According to SevenNet-0 (machine-learned potential), HgI (space group F-43m) (remark: doubtful: it includes the strain energy of another functional's geometry) has a total energy with respect to the I4/mmm structure of 196.7 meV per atom.
According to WC, Nb<sub>2</sub>O<sub>5</sub> (space group P2/m) (remark: doubtful: it includes the strain energy of another functional's geometry) has a total energy with respect to the I4/mmm structure of -117.2 meV per atom.
According to r2SCAN, O<sub>5</sub>Ta<sub>2</sub> (space group Cmmm) has a total energy with respect to the I4/mmm structure of -162.9 meV per atom.
According to PBEsol, BaO2 (space group Cmmm) has a total energy with respect to the I4/mmm structure of 128.5 meV per atom.
At the PET-OMat-S (machine-learned potential) level, C<sub>2</sub>Ca (space group P-1) (initial space group P-1, form 1) shows a total energy with respect to the I4/mmm structure of -2.12 meV per atom.